Computed values

formula, symmetry, system, theory, result
Cu2Cd0.625Zn0.375GeS4, Pmn21, configurationally random alloy, r2SCAN meta-GGA, avg. NN spacing (Cd–S) 2.54 Å; avg. NN spacing (Zn–S) 2.37 Å
ZnSnxGe1−xAs2 (x = 0.5), I-42d, configurationally random alloy, r²SCAN+rVV10, avg. NN spacing (Sn–As) 2.60 Å; avg. NN spacing (Ge–As) 2.45 Å
Ti0.75Sn0.25S2, Fd-3m, random alloy, r2SCAN meta-GGA, avg. NN spacing (Ti–S) 2.45 Å; avg. NN spacing (Sn–S) 2.55 Å
HgxMg1−xTe (x = 0.371), F-43m, configurationally random alloy, r²SCAN+rVV10, avg. NN spacing (Hg–Te) 2.83 Å; avg. NN spacing (Mg–Te) 2.78 Å
Cu2ZnSi0.917Ge0.083Te4, I-42m, configurationally random alloy, r²SCAN+rVV10, avg. NN spacing (Si–Te) 2.55 Å; avg. NN spacing (Ge–Te) 2.63 Å
AgAl(S1−xSex)2 (x = 0.75), I-42d, configurationally random alloy, r2SCAN meta-GGA, avg. NN spacing (Ag–S) 2.57 Å; avg. NN spacing (Ag–Se) 2.67 Å; avg. NN spacing (Al–S) 2.27 Å; avg. NN spacing (Al–Se) 2.39 Å
CaVCrO4, P21/c, configurationally random alloy, r²SCAN+U, avg. NN spacing (V–O) 2.04 Å; avg. NN spacing (Cr–O) 2.02 Å
(NixCo1−x)2GeO4 (x = 0.75), Fd-3m, configurationally random alloy, r²SCAN+U, avg. NN spacing (Ni–O) 2.07 Å; avg. NN spacing (Co–O) 2.09 Å